Computed values

When B trapped at a vacancy of Ti in Ti2CN (I41/amd, tetragonal) (boron with 1 N and 2 C in its coordination shell) is calculated with PBEsol on rescaled r2SCAN geometries (remark: not checked against measurements), the binding energy of interstitial boron to the vacancy excluding ZPE (positive for attraction) is 4.30 eV and the zero-point-corrected vacancy binding energy E_bind of interstitial B (ZPE from r2SCAN, positive when binding is favorable) is 4.32 eV.
We ran PBEsol on rescaled r2SCAN geometries on B trapped at a vacancy of Co in CoSi (P213) (B next to 3 Co and 4 Si) (remark: not checked against measurements) and found that its binding energy of interstitial boron to the vacancy excluding ZPE (positive for attraction) is 0.57 eV and its zero-point-corrected vacancy binding energy E_bind of interstitial B (ZPE from r2SCAN, positive when binding is favorable) is 0.62 eV.
When B trapped at a vacancy of Al in TiAlN2 (I41/amd) (B next to 3 N, one Ti atom moved from its own site to a site of Al) is calculated with RPBE on rescaled r2SCAN geometries (remark: not checked against measurements; the lone vacancy reconstructs, with one Ti atom moved from its own site to a site of Al), the binding energy of interstitial boron to the vacancy excluding ZPE (positive for attraction) is 3.66 eV and the zero-point-corrected vacancy binding energy E_bind of interstitial B (ZPE from r2SCAN, positive when binding is favorable) is 3.67 eV.
When B trapped at a vacancy of C in ZrC (Fm-3m, cubic) (B coordinated by 6 Zr) is calculated with r²SCAN (remark: not checked against measurements), the binding energy of interstitial boron to the vacancy excluding ZPE (positive for attraction) is 2.40 eV and the ZPE-corrected binding energy of interstitial boron to the vacancy (positive for attraction) is 2.42 eV.
When B trapped at a vacancy of Co in CoSi2 (Fm-3m, cubic) (B coordinated by 8 Si) is calculated with r²SCAN (remark: not checked against measurements; the lowest interstitial has a host atom off its site, which may take a high barrier to reach; in the undisturbed crystal it would dissolve less, bind to vacancies much more strongly and perhaps move faster), the binding energy of interstitial boron to the vacancy excluding ZPE (positive for attraction) is 1.48 eV and the ZPE-corrected binding energy of interstitial boron to the vacancy (positive for attraction) is 1.49 eV.